First-principles data

| Compound | Symmetry | Case | Functional | Remark | Result |
|---|---|---|---|---|---|
| La₁₃Zn₂ | P-1 | Ga atom occupying a Zn lattice site (Ga_Zn), sublattice concentration 1/4 | SG4 | - | density of electronic states g(E) within roughly 0.4 eV on either side of the Fermi level 1.454 states/eV per atom |
| ordered CaIrGa₀.₅Al₀.₅ | C2/c | (001) facet, slab thickness = 8.3 Å | HSE | doubtful: it includes the strain energy of another functional's geometry | surface energy per unit area 1.19 J m-2 |
| Mg₂Fe₃P | R-3m | In atom occupying a Mg lattice site (In_Mg), dopant: In, 25% | GGA-PBEsol | not the ground state | density of electronic states g(E) within roughly 0.4 eV on either side of the Fermi level 0.715 states/eV per atom; spin polarization near the Fermi level -40.60 %; total spin moment per cell 9.147 μB; maximum atom-resolved spin moment 1.633 μB |
| CuMo₇N₈ | P3m1 | close dopant pair | vdW-DF3-opt1 | doubtful: it includes the strain energy of another functional's geometry | defect–defect interaction energy (negative if attractive) -0.347 eV |
| inverse perovskite Sc₃InN | - | - | HSE | - | theoretical energy gap 0.00 eV |
| manganese aluminum | I4₁/amd | (101) facet, slab thickness = 13.2 Å | GGA-PBEsol | - | surface energy per unit area 2.44 J m-2 |
| ZrIr | P2₁/m | neutral Ir-on-Zr antisite (Ir_Zr) (14-fold site), supercell of 32 atoms, under iridium-rich conditions | GGA-PBEsol | - | ΔE_f 0.66 eV |
| Fe₃Al₂ | Fdd2 | - | LDA | - | density of electronic states g(E) within roughly 0.2 eV on either side of the Fermi level 0.755 states/eV per atom; spin polarization near the Fermi level -41.06 %; maximum atom-resolved spin moment 2.210 μB |
| V₅RhSi₂ | P-4m2 | neutral vacancy on the vanadium sublattice (v_V) (site 1 of 2), 32-atom supercell, elemental reference states | HSE | doubtful: it includes the strain energy of another functional's geometry | ΔE_f 2.74 eV |
| AgCuAl3 | I4mm | (110) surface, 4.0 Å film | mBEEF | - | workfunction 4.47 eV |
| Pt2Si | I4/mmm | Cd substituting for Si, 1 in 8 | r2SCAN+rVV10 | doubtful: the cell's symmetry or starting geometry may have kept it from a lower structure | density of electronic states g(E) within roughly 0.4 eV on either side of the Fermi level 0.341 states/eV per atom |
| HfIr₃B₄ | P-3 | neutral vacancy on the Ir sublattice (V_Ir), calculated in a cell of 48 atoms | r2SCAN+SOC | - | density of electronic states g(E) within roughly 0.4 eV on either side of the Fermi level 0.226 states/eV per atom |